reaction Pt(PF3)4(g) → Pt(PF3)3(g) + PF3(g) / r2SCAN-D4//ωB97X-D3(BJ) (remark: not checked against measurements) / bond dissociation energy (BDE) at 0 K 1.41 eV
gas-phase bond fission of ZnFCl yielding ZnCl + F / CCSD(T)//ωB97X-D3(BJ) (remark: not checked against measurements) / bond dissociation energy (BDE) at 0 K 5.29 eV
gas-phase bond fission of SiF(NH2) yielding Si(NH2) + F / ωB97M-V//ωB97X-D3(BJ) (remark: not checked against measurements) / bond dissociation energy (BDE) at 0 K 6.39 eV
the gas-phase dissociation Ge2H4 → GeH2GeH + H, parent molecule: digermene / ωB97M-V//ωB97X-D3(BJ) (remark: not checked against measurements) / bond dissociation energy (BDE) at 0 K 2.71 eV